DFT results

| crystal | space group | system | functional | volume per atom [Å³/atom] |
|---|---|---|---|---|
| ordered Mg0.75Zn0.25O | Cmmm | - | DFT-PBEsol | 9.4 |
| Zr3BC3 | P4/mmm | - | DFT-PBEsol | 12.1 |
| ordered Ge0.5Si0.5C | P-6m2 | at 1.5 GPa | rev-vdW-DF2 | 14.3 |
| B1 C1 K1 | P63/mmc | - | DFT-HSE06 | 11.5 |